Computed values

compound, space group, measured, theory, shear modulus (isotropic average) [GPa], isotropic Young's modulus [GPa], effective isotropic Poisson ratio, stiffness matrix element C11 [GPa], stiffness matrix element C12 [GPa], stiffness matrix element C13 [GPa]
forsterite (Mg2SiO4), "Pnma, No. 62", "shear modulus 81 GPa (olivine, 298 K), Young's modulus 201 GPa (orthorhombic, 293 K, polycrystal average from single-crystal data), Poisson's ratio 0.239 (orthorhombic, polycrystal, 293 K, isotropic average from single-crystal data)", PBEsol, 77.2, 192, 0.244, 192, 70.6, 67.6
BaZnF4, Cmc21, -, B3LYP, 24.4, 64.4, 0.319, 124, 41.7, 63.9